- chromium monogermanide (P6/mmm), (10-10) face, 18.6 Å thin film: r2SCAN γ_surf 1.9 J m⁻²
- Pd3S2 (R32), (10-11) face, 17.5 Å thin film: optB88-vdW (remark: doubtful: it includes the strain energy of another functional's geometry) γ_surf 0.8 J m⁻²
- Ag5Se2S (Imm2), (100) face, 4.4 Å thin film: PBEsol (remark: doubtful: the cells may differ in a second way, such as a distortion that only some of them made, so their differences needn't come from the stated change) γ_surf 0.2 J m⁻²
- YCuO3 (Pnma), (100) surface, 6.2 Å film: HSE06 γ_surf 1.0 J m⁻²
- LaCuS2 (P3m1), (11-20) face, 6.1 Å thin film: r²SCAN+rVV10 γ_surf 0.7 J m⁻²
- lanthanum diantimonide (P4/nmm), (100) face, 4.5 Å thin film: LDA (remark: doubtful: it includes the strain energy of another functional's geometry) γ_surf 0.9 J m⁻²
- CaIrGa3 (I4mm), (100) face, 4.2 Å thin film: PET-MAD-S 1.6 (machine-learned potential) γ_surf 1.0 J m⁻²
- GaAl3N2P2 (Cm), (010) face, 8.6 Å thin film: PET-OMAD-S (machine-learned potential) γ_surf 0.4 J m⁻²
- Mn2FeGe (F-43m), (110) surface, 4.0 Å film: HSE06 (remark: doubtful: it includes the strain energy of another functional's geometry) γ_surf 0.2 J m⁻²
- Mg2YPd (Cmcm), (001) face, 12.4 Å thin film: PET-OMat-S (machine-learned potential) γ_surf 0.9 J m⁻²
- W4Rh5Zn (P4/mmm), (101) surface, 5.4 Å film: r2SCAN γ_surf 3.0 J m⁻²
- In2Ga2AsSb3 (P3m1), (11-20) surface, 11.0 Å film: r2SCAN γ_surf 0.3 J m⁻²
- Pb3Sn2SSe4 (I4/mmm), (100) face, 8.5 Å thin film: PBEsol γ_surf 0.3 J m⁻²
- MnPdS2 (R-3m), (11-20) surface, 9.3 Å film: HSE06 (remark: doubtful: it includes the strain energy of another functional's geometry) γ_surf 0.3 J m⁻²
- calcium orthosilicate (C2/c), (001) face, 8.9 Å thin film: r²SCAN+D3(BJ) γ_surf 1.0 J m⁻²
- Sc2NbZn (P4/mmm), (110) face, 6.5 Å thin film: N12 γ_surf 1.4 J m⁻²
- SrRu2GeAs (I4mm), (100) face, 6.3 Å thin film: HSE06 (remark: doubtful: it includes the strain energy of another functional's geometry) γ_surf 1.7 J m⁻²
- MnNbO4 (I-4m2), (100) face, 5.8 Å thin film: AM05 (remark: doubtful: it includes the strain energy of another functional's geometry) γ_surf 0.7 J m⁻²
- HfTiMo2N4 (C2/m), (010) face, 5.8 Å thin film: r2SCAN γ_surf 2.1 J m⁻²
- ordered ZnSe0.2Te0.8 (Cm), (010) face, 6.4 Å thin film: BEEF-vdW (remark: doubtful: it includes the strain energy of another functional's geometry) γ_surf 0.3 J m⁻²
- WRh (P4/mmm), (110) surface, 9.7 Å film: SevenNet-l3i5 (machine-learned potential) γ_surf 2.6 J m⁻²
- ZrNiSi2 (Cmcm), (001) face, 13.4 Å thin film: SG4 (remark: doubtful: it includes the strain energy of another functional's geometry) γ_surf 1.8 J m⁻²
- CaAs2 (Pnma), (001) surface, 15.5 Å film: LDA (remark: doubtful: it includes the strain energy of another functional's geometry) γ_surf 0.8 J m⁻²
- ordered ZnS0.25Te0.75 (I-42m), (100) face, 11.8 Å thin film: PBEsol γ_surf 0.7 J m⁻²